Computed values

tetragonal CGe2Si5 (#121); DFT-r2SCAN; average volume per atom 17.7 Å3/atom
tetragonal Pt2AgCu5 intermetallic (#123); r²SCAN+SOC; average volume per atom 13.2 Å3/atom
rhombohedral ordered BeS0.2Te0.8 (#160); DFT-PBEsol; average volume per atom 20.4 Å3/atom
In4TeSeS2 (Cm); PBEsol+D3(BJ); average volume per atom 28.1 Å3/atom